{"formula": "tetragonal Ca-Hf-Pt-Sn compound CaHfPt₂Sn", "sg": "I4̄m2", "case": "with the lattice vectors of CaTiPt₂Sn", "xc": "vdW-DF3-opt2", "density of states within about 0.2 eV of the Fermi level [states/eV per atom]": 0.571}